First-principles data

rev-vdW-DF2 gives Ir(CH2CHCH2)3* → Ir(CH2CHCH2)2* + CH2CHCH2* on NH-precovered Ir(111) (3.7 NH/nm²) (surface cell area 1.61 nm²) (remark: counts from the reactant's rearranged layer; the top may be too high, as its layer is in a higher form than the reactant's; the search may have missed a lower arrangement of the layer; DFT didn't follow the whole path; the saddle is mainly another motion than the bond's breaking) a r(Ir···C) of the scissile bond in the transition structure of 2.97 Å, a magnitude of the TS imaginary frequency with the slab atoms held fixed of 72 cm^-1, a q_Bader(ads) at the TS of -0.02 e and a ZPE(TS) − ZPE(reactant state) of -0.04 eV.

DFT-HSE06 predicts that Ga on Hf's site near the interface of amorphous HfO2 on amorphous InGaZn4O7 (1.0 Å into the amorphous HfO2 from interface 1, at a site bonded to 7 O) (remark: one site in one model; a metastable level; includes a wider rearrangement of the stack; involves a charge at which the stack's own anions bond to each other; not converged with the cell's size; this method missed its lab check) has a (+1/0) charge transition level above the VBM of amorphous InGaZn4O7 of 2.37 eV, an E_CBM(a-InGaZn4O7) − ε(+1/0) of 0.10 eV, a (+1/0) charge transition level above the VBM of amorphous HfO2 of 2.10 eV and an E_CBM(a-HfO2) − ε(+1/0) of 3.45 eV.